Relaxed structures from a DFT study of gaseous Hf(OMe)4(thf); name: tetramethoxo(tetrahydrofuran)hafnium

They can include metastable forms and fragments. An ion may have rearranged or come apart. Learned potentials proposed many of the starting structures.

The neutral form of Hf(OMe)4(thf) (8 C, 20 H, 1 Hf and 5 O atoms, singlet), relaxed in ωB97X-D3(BJ):
34
pbc="F F F"
Hf -0.741 -0.516 0.13
C -3.939 -1.275 -0.037
O -2.663 -0.755 0.161
H -3.899 -2.227 -0.596
H -4.567 -0.568 -0.609
H -4.441 -1.466 0.93
C -1.21 -0.345 3.247
O -0.437 -0.36 2.079
H -1.062 0.599 3.804
H -2.289 -0.442 3.025
H -0.923 -1.178 3.916
C 0.734 -3.123 -1.161
O -0.175 -2.113 -0.859
H 0.35 -4.111 -0.844
H 1.705 -2.961 -0.655
H 0.922 -3.172 -2.25
C -1.548 2.093 -1.465
O -0.654 1.182 -0.891
H -2.6 1.833 -1.243
H -1.364 3.115 -1.083
H -1.43 2.121 -2.564
C 2.509 1.574 -1.183
C 2.325 2.043 0.277
C 2.234 0.739 1.064
O 1.604 -0.177 0.149
C 2.211 0.067 -1.136
H 3.53 1.756 -1.55
H 1.806 2.09 -1.849
H 1.383 2.601 0.379
H 3.149 2.68 0.633
H 3.232 0.338 1.316
H 1.611 0.772 1.965
H 1.506 -0.276 -1.905
H 3.131 -0.539 -1.195

The cation of Hf(OMe)4(thf) (8 C, 20 H, 1 Hf and 5 O atoms, charge +1, doublet), relaxed in ωB97X-D3(BJ):
34
pbc="F F F"
Hf -0.76 -0.288 0.228
C -3.5 -1.872 -0.607
O -2.905 -1.04 0.31
H -2.848 -2.146 -1.451
H -4.468 -1.435 -0.921
H -3.789 -2.785 -0.034
C -0.955 -0.023 3.525
O -0.772 -0.121 2.133
H -0.412 0.853 3.918
H -2.024 0.094 3.762
H -0.576 -0.928 4.025
C 0.223 -3.204 -1.022
O -0.211 -1.95 -0.554
H -0.168 -4.011 -0.381
H 1.323 -3.256 -1.012
H -0.126 -3.37 -2.055
C -2.262 1.919 -1.755
O -1.563 0.979 -0.977
H -3.35 1.786 -1.631
H -2.002 2.944 -1.444
H -2.012 1.794 -2.821
C 3.243 1.287 -0.91
C 3.223 1.775 0.542
C 2.152 0.901 1.172
O 1.194 0.675 0.085
C 1.769 1.062 -1.206
H 3.802 0.342 -0.994
H 3.692 2.012 -1.603
H 2.932 2.836 0.593
H 4.192 1.662 1.048
H 2.536 -0.082 1.486
H 1.603 1.364 2.002
H 1.25 1.976 -1.532
H 1.567 0.249 -1.918

The neutral form of Hf(OMe)3(thf) (7 C, 17 H, 1 Hf and 4 O atoms, doublet), relaxed in ωB97X-D3(BJ):
29
pbc="F F F"
Hf 0.794 0.953 -0.13
C -1.09 2.294 2.269
O -0.455 1.696 1.19
H -2.14 1.952 2.354
H -0.583 2.052 3.222
H -1.106 3.395 2.167
C 3.142 -1.366 -0.453
O 2 -0.577 -0.386
H 3.876 -0.953 -1.17
H 3.639 -1.441 0.532
H 2.896 -2.395 -0.782
C 2.508 3.603 -1.143
O 1.83 2.468 -0.716
H 2.213 3.875 -2.173
H 2.29 4.467 -0.489
H 3.601 3.437 -1.136
C -2.862 -1.743 -0.406
C -1.83 -2.871 -0.346
C -0.52 -2.124 -0.566
O -0.739 -0.811 0.003
C -2.139 -0.611 0.311
H -3.818 -1.997 0.074
H -3.066 -1.464 -1.452
H -1.992 -3.655 -1.101
H -1.839 -3.348 0.648
H -0.282 -1.999 -1.635
H 0.349 -2.569 -0.065
H -2.258 -0.663 1.405
H -2.421 0.396 -0.024

The cation of Hf(OMe)3(thf) (7 C, 17 H, 1 Hf and 4 O atoms, charge +1, singlet), relaxed in ωB97X-D3(BJ):
29
pbc="F F F"
Hf 0.128 0.332 1.046
C -2.82 0.589 2.513
O -1.613 0.449 1.791
H -2.819 -0.082 3.385
H -3.672 0.332 1.865
H -2.935 1.629 2.858
C 1.986 -1.913 2.596
O 1.2 -1.035 1.816
H 2.277 -2.786 1.992
H 1.412 -2.259 3.47
H 2.896 -1.399 2.942
C 1.605 3.282 0.954
O 0.975 2.02 0.853
H 0.948 3.991 1.482
H 1.814 3.672 -0.054
H 2.553 3.188 1.504
C 0.032 -1.622 -2.945
C -0.791 -0.364 -3.246
C -0.404 0.574 -2.114
O -0.116 -0.329 -0.982
C -0.065 -1.733 -1.434
H -0.36 -2.519 -3.443
H 1.08 -1.489 -3.255
H -0.563 0.074 -4.227
H -1.869 -0.586 -3.212
H -1.203 1.26 -1.796
H 0.518 1.139 -2.314
H 0.799 -2.199 -0.944
H -0.996 -2.216 -1.101

The anion of Hf(OMe)3(thf) (7 C, 17 H, 1 Hf and 4 O atoms, charge -1, singlet), relaxed in ωB97X-D3(BJ):
29
pbc="F F F"
Hf 0.755 0.111 1.734
C -2.449 0.967 1.418
O -1.111 0.618 1.421
H -2.938 0.701 2.376
H -3 0.451 0.606
H -2.582 2.058 1.269
C 1.644 -2.737 0.244
O 1.286 -1.517 0.779
H 1.965 -3.45 1.029
H 2.484 -2.633 -0.474
H 0.8 -3.208 -0.302
C 2.769 1.681 3.877
O 1.931 1.048 2.981
H 2.504 1.431 4.924
H 2.716 2.783 3.773
H 3.827 1.386 3.723
C -0.004 -0.711 -2.421
C -0.174 0.792 -2.74
C -1.584 1.107 -2.221
O -2.293 -0.129 -2.267
C -1.356 -1.104 -1.804
H 0.199 -1.291 -3.336
H 0.814 -0.881 -1.707
H 0.583 1.405 -2.227
H -0.103 0.981 -3.823
H -2.137 1.836 -2.833
H -1.529 1.472 -1.18
H -1.297 -1.074 -0.701
H -1.721 -2.095 -2.118
